First-principles data

Within optPBE-vdW, a neutral Ba vacancy in BaRh2Zn2 (space group I4/mmm) (25-atom cell, from the pure elements) (remark: doubtful: it includes the strain energy of another functional's geometry) is found to have a defect formation energy of 3.13 eV.
Fe1 Mn1 (space group R-3m) was studied in GGA-PBEsol, where its mean Fermi velocity equals 3.171 10⁵ m/s.
Na2AgPO4 (space group I-42m) was studied in GGA-PBEsol, where its lowest optical phonon at the zone centre (negative if imaginary) equals 57.78 cm⁻¹, its mean electronic relative permittivity equals 2.957, its long-wavelength refractive index (mean over directions) equals 1.720 and its birefringence (extraordinary less ordinary index) equals -0.146.
A (001) film of As2 Ge1 Ni5 (approximately 11 Å thick, indexed in the unit cell of the ordered structure) was studied in OFR2, where its computed band gap equals 0.00 eV.
Silver substituting for germanium in Bi2 Ge1 Te4 (space group R-3m) (on 1 of 4 sublattice sites) was studied in BEEF-vdW (remark: doubtful: it includes the strain energy of another functional's geometry), where its substitution energy equals 0.44 eV.
Within rev-vdW-DF2, the (100) surface of SrAu2Sn2 (space group P21/m) (9.5 Å film) (remark: doubtful) is found to have a density of states within about 0.2 eV of the Fermi level of 0.536 states/eV per atom.
Sr2Pd4AuGa3 (space group P-4m2) was studied in PET-MAD-S 1.6 (machine-learned potential), where its bulk modulus equals 86 GPa.
Platinum substituting for tantalum (site 1 of 2) in 6R-TaS2 (on 1 of 8 sublattice sites) was studied in rVV10, where its substitution energy equals 2.84 eV.